First-principles data

According to SCAN+rVV10, Se-site As in BaAg$_{2}$SiSe$_{2}$Te$_{2}$ in C2 (1-in-8 replacement) (remark: doubtful: it includes the strain energy of another functional's geometry) has a ΔE$_{sub}$ of 1.4 eV.
At the OFR2 level, Pt-site Zn in Pt$_{2}$Al$_{3}$ in P-3m1 (1-in-18 replacement) (remark: doubtful: it includes the strain energy of another functional's geometry) shows a ΔE$_{sub}$ of 2.4 eV.
According to HSE06 hybrid DFT, Sn-site Cd in strontium orthostannate in Cmce (1-in-4 replacement) (remark: doubtful) has a ΔE$_{sub}$ of 6.2 eV.
At the MS0 level, Sb-site Cd (4-fold site) in La$_{2}$Pd$_{4}$AuSb$_{3}$ in C222 (1-in-9 replacement) (remark: doubtful: it includes the strain energy of another functional's geometry) shows a ΔE$_{sub}$ of 1.2 eV.
At the GGA-PBEsol level, Zn-site Ti in stannite Cu$_{2}$ZnGeTe$_{4}$ (1-in-4 replacement) shows a ΔE$_{sub}$ of 0.2 eV.
At the HSE06 hybrid DFT level, Se-site I in Cd$_{4}$SSe$_{2}$Te in I-42m (1-in-8 replacement) (remark: doubtful: it includes the strain energy of another functional's geometry) shows a ΔE$_{sub}$ of 1.3 eV.
At the r2SCAN meta-GGA level, Ta-site Nb (11-fold site) in Ta$_{5}$Cu$_{4}$Ge$_{4}$ in P-1 (1-in-10 replacement) shows a ΔE$_{sub}$ of -0.3 eV.
According to r2SCAN meta-GGA, Ga-site Zn (site 1 of 4) in ordered MgGa$_{4.5}$Al$_{0.5}$ in P4/mmm (1-in-18 replacement) has a ΔE$_{sub}$ of -0.1 eV.